DFT results

[r2SCAN meta-GGA] Co4WNb (space group P-3m1), H_i×, 36-atom host supercell: largest displacement of a host atom = 0.081 Å
[optB86b-vdW] NiPdMg2 (space group P4/mmm), Sn_Mg, on 1 of 16 sublattice sites: mean density of states in a window of roughly ±0.4 eV centred on EF = 0.409 states/eV per atom
[r2SCAN+rVV10] Co2RhSc3Ge3 (space group Amm2), (010)-oriented surface, 5.5 Å thick: net spin moment = 0.36 μB per atom
[DFT (PBEsol)] CoTlF6 (space group R-3), Ir_Co, on 1 of 4 sublattice sites: substitution energy = 1.00 eV